Task: estimate the HSE result for C_BV_N centre in freestanding single-layer hexagonal BN (remark: the conduction band edge is a weakly bound state; such values missed their lab check).
Answer: transition level below conduction band (+2/+1) 6.40 eV, transition level below conduction band (+1/0) 4.01 eV and transition level below conduction band (0/-1) 0.41 eV